With PET-OMAD-S (machine-learned potential), we obtain for a two-dimensional crystal of monoclinic TaWS4 [Cm] (1 monolayer) (remark: doubtful: it includes the strain energy of another functional's geometry) a formation enthalpy of -1.0 eV per atom.
Calculations on the tetragonal K5Ba2Sb3 (100) surface [I4/mmm] (8.7-Å-thick slab) with r2SCAN+D3(BJ)-ATM yield an electron work function of 2.4 eV.